## PbSnSe2 [P1], Bi substituting for Pb (site 1 of 3), 1 in 6
PW91 results
calculated E_gap (HOMO-LUMO): 0.000 eV

## ordered InP0.5As0.25Sb0.25 [P1, #1], Ge-for-Sb substitution, 1 in 4
PET-OMat-S (machine-learned potential) results
energy of substitution: 0.63 eV